DFT results

[r2SCAN] Al1 C1 V2 (P63/mmc), O bound to the C vacancy (remark: not checked against measurements): log10 of the vacancy-to-host-atom ratio at which half of the oxygen is trapped at 100 °C = -18.2, log10 of the vacancy-to-host-atom ratio at which half of the oxygen is trapped at 400 °C = -10.4, log10 of the vacancy-to-host-atom ratio at which half of the oxygen is trapped at 800 °C = -6.8